Relaxed structures from a DFT study of Ge at the coincidence interface of Mo(110) with β-Si3N4(0001)

They can include metastable forms and reference structures, such as a clean host or a free molecule. Learned potentials proposed many of the starting structures, and made any amorphous part.

A slab (GeMo90N64Si48), relaxed in r2SCAN with the first 43 atoms held:
203
Lattice="0 7.7175 0 -13.6428 0 0 0 0 36.51" pbc="T T F"
N -2.222 1.028 15.489
N -11.529 1.501 15.456
N -6.637 1.457 15.515
Si -1.19 2.458 15.539
N -9.056 4.964 15.523
N -4.761 5.199 15.489
N -13.46 5.405 15.544
Si -8.401 1.648 15.637
Si -4.013 3.615 15.604
N -2.261 3.849 15.639
Si -1.586 5.47 15.646
Si -10.848 7.625 15.613
Si -7.99 6.339 15.655
N -9.079 0.025 15.752
Si -12.052 2.371 16.849
Si -2.784 0.249 16.934
Si -5.623 1.343 16.92
N -0.108 2.521 16.851
Si -5.175 6.053 16.932
N -4.514 7.683 16.855
N -8.998 2.539 17.006
N -4.45 2.666 16.996
N -11.335 4.028 17.02
Si -9.538 4.213 17.011
Si -12.49 5.491 16.966
N -6.906 6.341 17.044
N -11.491 6.929 17.059
N -2.11 6.243 17.164
Mo -10.009 7.399 18.808
Mo -0.08 2.378 18.908
Mo -10.734 2.497 18.911
Mo -8.019 2.453 18.875
Mo -2.741 2.455 18.899
Mo -0.84 5.131 18.929
Mo -3.559 5.167 18.913
Mo -12.633 7.645 18.93
Mo -7.268 7.608 18.887
Mo -5.392 2.706 18.978
Mo -6.336 5.132 18.998
Mo -1.684 7.586 19.049
Mo -4.545 7.692 19.109
Mo -11.815 4.852 19.179
Mo -9.018 5.067 19.243
N -2.363 4.242 6.618
N -9.1 0.045 6.715
N -2.053 7.691 6.694
N -11.547 1.459 6.889
N -6.644 1.482 6.898
N -9.165 4.96 6.914
N -4.968 5.292 6.873
Si -10.791 0.072 7.144
Si -8.222 1.502 7.147
Si -3.992 4.042 7.107
N -0.078 5.206 7.149
Si -1.654 6.111 7.054
Si -8.286 6.277 7.158
Si -0.918 3.73 7.287
Si -2.848 0.058 8.229
Si -5.604 1.476 8.223
Si -12.09 2.286 8.241
N -4.615 0.045 8.262
N -0.239 2.561 8.294
N -4.425 2.84 8.276
N -11.419 3.913 8.267
Si -9.65 4.096 8.27
Si -5.342 6.152 8.251
N -8.94 2.463 8.367
Si -12.457 5.311 8.377
N -7.115 6.39 8.387
N -11.382 6.715 8.353
N -2.303 6.177 8.648
N -2.278 0.975 9.692
Si -1.26 2.367 9.748
N -9.127 0.043 9.771
N -11.674 1.441 9.754
N -6.591 1.529 9.76
Si -8.352 1.659 9.828
Si -4.051 3.687 9.781
N -2.257 3.806 9.758
N -9.134 4.896 9.792
N -4.886 5.247 9.762
Si -8.088 6.315 9.846
Si -10.896 7.585 9.836
N -13.421 5.363 9.855
Si -1.564 5.424 9.925
N -4.573 -0.001 11.193
Si -2.81 0.172 11.172
Si -5.605 1.431 11.192
Si -12.133 2.29 11.194
N -0.253 2.405 11.187
N -4.527 2.828 11.218
N -11.401 3.893 11.236
Si -9.639 4.078 11.238
Si -5.307 6.111 11.201
N -8.873 2.487 11.26
Si -12.433 5.317 11.275
N -7.078 6.315 11.261
N -2.062 6.297 11.331
N -11.371 6.731 11.269
N -2.287 1.02 12.624
N -11.608 1.452 12.633
N -6.599 1.47 12.648
Si -1.238 2.435 12.639
N -4.822 5.248 12.646
N -9.09 0.037 12.728
Si -8.36 1.644 12.706
Si -4.035 3.667 12.674
N -2.272 3.858 12.688
N -9.11 4.918 12.678
N -13.426 5.346 12.714
Si -8.049 6.328 12.721
Si -10.847 7.582 12.709
Si -1.559 5.467 12.753
Si -2.805 0.192 14.073
Si -5.609 1.425 14.085
Si -12.104 2.325 14.05
N -0.225 2.447 14.06
N -8.861 2.486 14.148
N -4.523 2.809 14.115
N -11.38 3.932 14.148
Si -9.605 4.089 14.128
Si -12.422 5.352 14.134
Si -5.284 6.101 14.091
N -4.565 7.717 14.107
N -7.044 6.316 14.152
N -2.079 6.306 14.182
N -11.358 6.759 14.163
Mo -11.741 1.158 21.084
Mo -9.003 1.203 21.11
Mo -1.758 3.777 21.105
Mo -13.568 6.318 21.146
Mo -6.294 1.242 21.183
Mo -3.563 1.247 21.161
Mo -0.848 1.194 21.208
Mo -12.669 3.711 21.193
Mo -7.189 3.771 21.231
Mo -4.474 3.815 21.183
Mo -10.84 6.348 21.188
Mo -2.662 6.339 21.178
Mo -8.092 6.415 21.23
Mo -5.404 6.361 21.187
Mo -9.901 3.727 21.253
Mo -13.572 2.467 23.394
Mo -10.841 2.47 23.403
Mo -8.104 2.481 23.422
Mo -5.372 2.494 23.406
Mo -2.657 2.5 23.402
Mo -11.759 5.057 23.408
Mo -9.03 5.062 23.427
Mo -6.3 5.059 23.419
Mo -3.564 5.068 23.401
Mo -0.836 5.054 23.393
Mo -12.654 7.62 23.404
Mo -9.942 7.637 23.397
Mo -7.204 7.644 23.4
Mo -4.471 7.642 23.414
Mo -1.746 7.636 23.388
Mo -11.753 1.198 25.626
Mo -9.026 1.207 25.637
Mo -6.294 1.208 25.642
Mo -3.561 1.207 25.633
Mo -0.835 1.203 25.621
Mo -12.66 3.773 25.628
Mo -9.934 3.772 25.631
Mo -7.201 3.776 25.647
Mo -4.471 3.78 25.642
Mo -1.74 3.769 25.622
Mo -13.574 6.347 25.628
Mo -10.84 6.348 25.642
Mo -2.653 6.348 25.632
Mo -8.114 6.353 25.644
Mo -5.381 6.356 25.634
Mo -3.552 5.074 27.849
Mo -13.569 2.49 27.864
Mo -10.845 2.49 27.872
Mo -8.12 2.487 27.881
Mo -5.38 2.489 27.878
Mo -2.649 2.492 27.875
Mo -11.75 5.062 27.873
Mo -9.014 5.054 27.888
Mo -6.288 5.062 27.88
Mo -0.833 5.063 27.872
Mo -12.666 7.635 27.874
Mo -9.937 7.634 27.875
Mo -7.216 7.624 27.856
Mo -4.479 7.633 27.876
Mo -1.754 7.646 27.88
Mo -6.339 1.142 30.006
Mo -11.761 1.2 29.999
Mo -9.051 1.21 30.004
Mo -0.84 1.218 30.007
Mo -12.654 3.783 30.002
Mo -9.931 3.763 30.008
Mo -4.425 3.839 30.006
Mo -1.716 3.775 29.997
Mo -8.12 6.332 29.987
Mo -5.381 6.35 29.996
Mo -13.563 6.35 30.002
Mo -10.852 6.35 30.006
Mo -2.649 6.368 29.984
Mo -3.574 1.231 30.083
Mo -7.186 3.755 30.081
Ge -5.378 2.486 31.882

A slab (GeMo90N64Si48), relaxed in r2SCAN with the first 43 atoms held:
203
Lattice="0 7.7175 0 -13.6428 0 0 0 0 36.51" pbc="T T F"
N -2.222 1.028 15.489
N -11.529 1.501 15.456
N -6.637 1.457 15.515
Si -1.19 2.458 15.539
N -9.056 4.964 15.523
N -4.761 5.199 15.489
N -13.46 5.405 15.544
Si -8.401 1.648 15.637
Si -4.013 3.615 15.604
N -2.261 3.849 15.639
Si -1.586 5.47 15.646
Si -10.848 7.625 15.613
Si -7.99 6.339 15.655
N -9.079 0.025 15.752
Si -12.052 2.371 16.849
Si -2.784 0.249 16.934
Si -5.623 1.343 16.92
N -0.108 2.521 16.851
Si -5.175 6.053 16.932
N -4.514 7.683 16.855
N -8.998 2.539 17.006
N -4.45 2.666 16.996
N -11.335 4.028 17.02
Si -9.538 4.213 17.011
Si -12.49 5.491 16.966
N -6.906 6.341 17.044
N -11.491 6.929 17.059
N -2.11 6.243 17.164
Mo -10.009 7.399 18.808
Mo -0.08 2.378 18.908
Mo -10.734 2.497 18.911
Mo -8.019 2.453 18.875
Mo -2.741 2.455 18.899
Mo -0.84 5.131 18.929
Mo -3.559 5.167 18.913
Mo -12.633 7.645 18.93
Mo -7.268 7.608 18.887
Mo -5.392 2.706 18.978
Mo -6.336 5.132 18.998
Mo -1.684 7.586 19.049
Mo -4.545 7.692 19.109
Mo -11.815 4.852 19.179
Mo -9.018 5.067 19.243
Ge -6.24 5.249 5.42
N -2.423 3.836 6.505
N -9.04 0.016 6.705
N -1.868 0.252 6.817
N -11.544 1.377 6.909
N -6.627 1.537 6.892
N -9.058 4.928 6.92
N -4.994 5.181 6.908
Si -7.996 6.197 6.871
Si -8.218 1.47 7.137
Si -3.939 3.882 7.105
N -0.085 5.221 7.133
Si -10.698 0.031 7.157
Si -1.306 6.471 7.193
Si -0.991 3.734 7.272
N -4.589 0.034 8.214
Si -5.638 1.462 8.238
Si -12.072 2.262 8.224
N -11.391 3.884 8.237
Si -9.603 4.098 8.238
Si -2.843 0.137 8.277
N -0.216 2.62 8.298
N -4.471 2.824 8.337
Si -5.355 6.162 8.323
N -8.929 2.438 8.366
Si -12.407 5.27 8.378
N -7.071 6.378 8.404
N -11.358 6.679 8.357
N -2.237 6.221 8.589
N -2.279 1.009 9.723
Si -1.23 2.397 9.741
N -2.257 3.826 9.735
N -9.127 0.029 9.776
N -11.679 1.423 9.754
N -6.594 1.5 9.77
Si -8.369 1.64 9.823
Si -4.046 3.679 9.808
N -9.122 4.885 9.784
N -4.827 5.261 9.77
N -13.412 5.355 9.841
Si -8.08 6.302 9.798
Si -10.888 7.567 9.831
Si -1.549 5.432 9.91
N -4.568 0.003 11.187
Si -2.808 0.183 11.191
Si -5.613 1.428 11.2
Si -12.122 2.284 11.187
N -0.248 2.416 11.189
N -4.53 2.829 11.233
N -11.396 3.888 11.226
Si -9.628 4.075 11.222
Si -5.312 6.116 11.213
N -8.871 2.479 11.259
Si -12.425 5.311 11.271
N -7.075 6.302 11.252
N -2.055 6.305 11.312
N -11.372 6.724 11.272
N -2.284 1.023 12.634
N -11.608 1.448 12.632
Si -1.232 2.439 12.64
N -9.088 0.031 12.731
N -6.6 1.468 12.653
Si -8.365 1.639 12.704
Si -4.034 3.67 12.684
N -2.272 3.861 12.679
N -9.109 4.912 12.673
N -13.426 5.344 12.708
N -4.815 5.253 12.65
Si -1.554 5.469 12.745
Si -8.047 6.321 12.708
Si -10.845 7.577 12.706
Si -12.101 2.324 14.048
N -4.564 0 14.106
Si -2.805 0.19 14.079
Si -5.61 1.425 14.088
N -0.224 2.449 14.061
N -8.861 2.484 14.149
N -4.522 2.809 14.118
N -11.38 3.932 14.145
Si -9.603 4.089 14.123
Si -12.421 5.352 14.132
Si -5.288 6.102 14.094
N -7.045 6.314 14.15
N -2.078 6.305 14.175
N -11.359 6.759 14.164
Mo -11.742 1.157 21.086
Mo -9.006 1.201 21.11
Mo -1.76 3.775 21.105
Mo -13.569 6.317 21.148
Mo -6.295 1.24 21.183
Mo -3.563 1.244 21.162
Mo -0.848 1.193 21.208
Mo -12.67 3.709 21.193
Mo -7.191 3.769 21.232
Mo -4.476 3.813 21.184
Mo -10.842 6.346 21.191
Mo -2.663 6.338 21.179
Mo -8.095 6.413 21.231
Mo -5.405 6.36 21.187
Mo -9.904 3.725 21.252
Mo -13.575 2.464 23.394
Mo -10.842 2.467 23.404
Mo -8.108 2.478 23.422
Mo -5.375 2.492 23.408
Mo -2.658 2.497 23.402
Mo -0.837 5.05 23.394
Mo -11.761 5.053 23.41
Mo -9.031 5.062 23.431
Mo -6.301 5.058 23.419
Mo -3.567 5.066 23.401
Mo -12.657 7.617 23.406
Mo -9.945 7.635 23.399
Mo -7.207 7.641 23.4
Mo -4.475 7.638 23.413
Mo -1.75 7.631 23.392
Mo -11.757 1.194 25.629
Mo -9.026 1.198 25.642
Mo -6.296 1.204 25.641
Mo -3.565 1.201 25.63
Mo -0.839 1.199 25.624
Mo -12.664 3.767 25.632
Mo -9.937 3.768 25.634
Mo -7.205 3.773 25.643
Mo -4.476 3.776 25.641
Mo -1.747 3.77 25.627
Mo -13.576 6.342 25.63
Mo -10.846 6.344 25.643
Mo -8.118 6.348 25.645
Mo -2.656 6.344 25.633
Mo -5.386 6.352 25.639
Mo -13.575 2.483 27.871
Mo -10.848 2.487 27.879
Mo -8.12 2.485 27.879
Mo -5.385 2.484 27.878
Mo -2.657 2.483 27.873
Mo -11.758 5.056 27.873
Mo -9.026 5.06 27.882
Mo -6.297 5.057 27.88
Mo -3.568 5.056 27.875
Mo -0.84 5.056 27.875
Mo -12.667 7.63 27.875
Mo -9.94 7.63 27.878
Mo -7.208 7.632 27.881
Mo -4.479 7.628 27.877
Mo -1.751 7.629 27.874
Mo -11.76 1.199 30.003
Mo -9.03 1.201 30.006
Mo -6.297 1.197 30.003
Mo -3.566 1.2 30.005
Mo -0.841 1.2 30.003
Mo -12.665 3.772 30.005
Mo -9.941 3.77 30.005
Mo -7.206 3.772 30.004
Mo -4.474 3.772 30.003
Mo -1.746 3.772 29.999
Mo -13.576 6.343 30.002
Mo -10.848 6.346 30.007
Mo -8.121 6.342 30.005
Mo -5.387 6.344 30.004
Mo -2.659 6.345 30.001

A slab (GeMo90N64Si48), relaxed in r2SCAN with the first 43 atoms held:
203
Lattice="0 7.7175 0 -13.6428 0 0 0 0 36.51" pbc="T T F"
N -2.222 1.028 15.489
N -11.529 1.501 15.456
N -6.637 1.457 15.515
Si -1.19 2.458 15.539
N -9.056 4.964 15.523
N -4.761 5.199 15.489
N -13.46 5.405 15.544
Si -8.401 1.648 15.637
Si -4.013 3.615 15.604
N -2.261 3.849 15.639
Si -1.586 5.47 15.646
Si -10.848 7.625 15.613
Si -7.99 6.339 15.655
N -9.079 0.025 15.752
Si -12.052 2.371 16.849
Si -2.784 0.249 16.934
Si -5.623 1.343 16.92
N -0.108 2.521 16.851
Si -5.175 6.053 16.932
N -4.514 7.683 16.855
N -8.998 2.539 17.006
N -4.45 2.666 16.996
N -11.335 4.028 17.02
Si -9.538 4.213 17.011
Si -12.49 5.491 16.966
N -6.906 6.341 17.044
N -11.491 6.929 17.059
N -2.11 6.243 17.164
Mo -10.009 7.399 18.808
Mo -0.08 2.378 18.908
Mo -10.734 2.497 18.911
Mo -8.019 2.453 18.875
Mo -2.741 2.455 18.899
Mo -0.84 5.131 18.929
Mo -3.559 5.167 18.913
Mo -12.633 7.645 18.93
Mo -7.268 7.608 18.887
Mo -5.392 2.706 18.978
Mo -6.336 5.132 18.998
Mo -1.684 7.586 19.049
Mo -4.545 7.692 19.109
Mo -11.815 4.852 19.179
Mo -9.018 5.067 19.243
Ge -0.617 1.005 5.67
N -2.336 4.296 6.645
N -9.133 0.051 6.721
Si -0.782 3.421 6.842
N -1.828 7.695 6.755
N -11.706 1.38 6.895
N -6.639 1.462 6.894
N -9.153 4.954 6.918
N -4.948 5.33 6.86
Si -8.218 1.489 7.147
Si -3.957 4.09 7.111
N -0.03 5.11 7.054
Si -1.582 5.917 7.077
Si -10.831 0.05 7.16
Si -8.296 6.285 7.165
N -4.554 0.071 8.222
Si -5.584 1.497 8.212
Si -5.328 6.174 8.24
Si -2.792 0.09 8.302
Si -12.141 2.268 8.282
N -4.419 2.869 8.264
N -11.402 3.869 8.259
Si -9.649 4.082 8.268
Si -12.483 5.24 8.329
N -8.944 2.444 8.358
N -0.233 2.612 8.357
N -7.104 6.408 8.38
N -11.386 6.671 8.354
N -2.242 6.216 8.62
N -2.258 1.015 9.712
N -6.581 1.524 9.746
N -9.126 0.026 9.767
N -11.669 1.412 9.768
Si -8.352 1.643 9.823
Si -1.241 2.445 9.751
Si -4.049 3.706 9.788
N -2.289 3.838 9.817
N -9.119 4.883 9.787
N -13.423 5.344 9.834
N -4.872 5.278 9.75
Si -8.079 6.306 9.844
Si -10.899 7.553 9.836
Si -1.557 5.418 9.921
N -4.564 0.014 11.185
Si -2.798 0.192 11.186
Si -5.605 1.441 11.19
Si -12.134 2.279 11.199
N -0.25 2.423 11.209
N -4.545 2.844 11.217
N -11.395 3.881 11.228
Si -9.635 4.069 11.233
Si -5.298 6.126 11.2
N -8.868 2.476 11.253
Si -12.436 5.302 11.259
N -7.071 6.315 11.258
N -2.05 6.317 11.32
N -11.368 6.711 11.273
N -2.289 1.033 12.634
N -11.608 1.443 12.637
N -6.601 1.466 12.645
Si -1.234 2.448 12.648
N -4.815 5.259 12.643
N -9.09 0.03 12.726
Si -8.361 1.637 12.705
Si -4.034 3.674 12.675
N -2.275 3.867 12.703
N -9.104 4.91 12.673
N -13.425 5.343 12.705
Si -1.558 5.474 12.748
Si -8.047 6.323 12.719
Si -10.848 7.573 12.708
N -4.565 0.002 14.106
Si -2.805 0.194 14.076
Si -5.61 1.427 14.084
Si -12.103 2.322 14.051
N -0.223 2.45 14.068
N -8.861 2.483 14.146
N -4.527 2.813 14.113
N -11.379 3.93 14.143
Si -9.605 4.087 14.127
Si -12.424 5.35 14.129
Si -5.283 6.104 14.091
N -7.043 6.315 14.151
N -2.076 6.311 14.179
N -11.357 6.755 14.164
Mo -11.741 1.158 21.086
Mo -9.004 1.202 21.11
Mo -1.758 3.776 21.105
Mo -13.568 6.318 21.148
Mo -6.294 1.241 21.184
Mo -3.562 1.245 21.162
Mo -0.847 1.193 21.208
Mo -12.668 3.71 21.194
Mo -7.189 3.77 21.232
Mo -4.474 3.814 21.184
Mo -10.84 6.347 21.19
Mo -2.661 6.339 21.179
Mo -8.093 6.414 21.231
Mo -5.403 6.361 21.187
Mo -9.902 3.726 21.252
Mo -13.572 2.465 23.394
Mo -10.839 2.469 23.404
Mo -8.106 2.48 23.422
Mo -5.372 2.493 23.407
Mo -2.655 2.499 23.402
Mo -11.758 5.055 23.41
Mo -9.028 5.064 23.431
Mo -6.298 5.059 23.419
Mo -3.564 5.067 23.401
Mo -0.835 5.051 23.394
Mo -12.654 7.619 23.407
Mo -9.943 7.637 23.399
Mo -7.205 7.643 23.4
Mo -4.472 7.64 23.413
Mo -1.747 7.633 23.392
Mo -11.753 1.197 25.629
Mo -9.022 1.201 25.642
Mo -6.292 1.206 25.641
Mo -3.561 1.204 25.629
Mo -0.835 1.202 25.624
Mo -12.66 3.77 25.632
Mo -9.933 3.771 25.634
Mo -7.201 3.776 25.643
Mo -4.472 3.778 25.641
Mo -1.744 3.773 25.627
Mo -13.572 6.345 25.63
Mo -10.842 6.347 25.643
Mo -2.652 6.347 25.633
Mo -8.114 6.351 25.645
Mo -5.382 6.355 25.639
Mo -13.57 2.486 27.871
Mo -10.843 2.49 27.879
Mo -8.115 2.489 27.88
Mo -5.38 2.487 27.879
Mo -2.652 2.486 27.873
Mo -11.753 5.059 27.874
Mo -9.022 5.064 27.883
Mo -6.292 5.06 27.88
Mo -3.563 5.06 27.875
Mo -0.835 5.06 27.875
Mo -12.662 7.634 27.875
Mo -9.936 7.633 27.878
Mo -7.203 7.635 27.881
Mo -4.474 7.631 27.877
Mo -1.747 7.632 27.874
Mo -11.755 1.203 30.003
Mo -9.024 1.204 30.006
Mo -6.292 1.201 30.003
Mo -3.561 1.203 30.005
Mo -0.836 1.204 30.003
Mo -12.659 3.776 30.005
Mo -9.936 3.774 30.005
Mo -7.201 3.776 30.004
Mo -4.469 3.775 30.003
Mo -1.741 3.776 29.999
Mo -13.571 6.346 30.002
Mo -10.843 6.35 30.007
Mo -8.116 6.346 30.005
Mo -5.382 6.348 30.004
Mo -2.654 6.349 30.001
